DFT results

crystal; symmetry; case; functional; remark; formation energy [eV]
Ag2GaAlO4; P-3m1; neutral Ag-site vacancy (V_Ag), Ag-rich; r2SCAN meta-GGA; -; 1.49
TlEuS2; R-3m; neutral Eu vacancy, Eu-rich; r2SCAN+rVV10; -; 6.94
DyAs; Fm-3m; neutral As-site vacancy (V_As), As-rich; r2SCAN meta-GGA; -; 3.72
black dioptase (CuSiO3); -; neutral O-site vacancy (V_O), Wyckoff position 18f (0.02, 0.72, 0.43), in the O-rich limit; r2SCAN meta-GGA; -; 4.55
ZrRu3C; Pm-3m; neutral C vacancy, C-rich; r2SCAN meta-GGA; -; -0.23
In3GaN4; Cm; neutral Ga-site vacancy (V_Ga), Ga-rich; r2SCAN meta-GGA; -; 5.61
Mg3CdO4; Pmn21; neutral Cd-site vacancy (V_Cd), Cd-rich; r2SCAN meta-GGA; -; 5.87
WCo3; P-6m2; neutral W-site vacancy (V_W), W-rich; r2SCAN meta-GGA; -; 0.11
Ba2Ni7F18; P-1; neutral Ba vacancy, Ba-rich; r2SCAN+U; -; 12.93
CsRb2SiF7; P4/mbm; neutral Rb-site vacancy (V_Rb), Rb-rich; r2SCAN meta-GGA; -; 5.53
full-Heusler Co2MnSi; -; neutral Si-site vacancy (V_Si), Si-rich; r2SCAN meta-GGA; ends as Co on Si's site beside a vacancy of Co; 3.43
rocksalt TmAs; -; neutral Tm-site vacancy (V_Tm), Tm-rich; r2SCAN meta-GGA; -; 6.60